DFT results

compound; symmetry; theory; maximum integrated spin magnetization within an atomic sphere [μ_B]
La2ZnSn; No. 11; r²SCAN; 0.24
Mn2Fe; No. 63; r²SCAN; 3.38
CuSnF6; No. 15; r2SCAN+U; 0.84
Rb2FeBr4; No. 2; r2SCAN+U+rVV10; 3.53